{"formula": "nitrogen incorporated in place of oxygen in a low-density amorphous InGaZnO₄ network (mass density 5.53 g/cm³)", "case": "charge +1, as N bonded to an O, with O bonded to In at 2.20 Å, In at 2.32 Å, and N bonded to In at 2.16 Å, In at 2.17 Å, In at 2.25 Å", "xc": "r²SCAN", "remark": "a learned potential made the glass", "O-N bond length [Å]": 1.497, "highest harmonic wavenumber of the defect's atoms, with the host held [cm-1]": 786, "Bader charge of that O [e]": -0.88, "Bader charge of that N [e]": -0.85}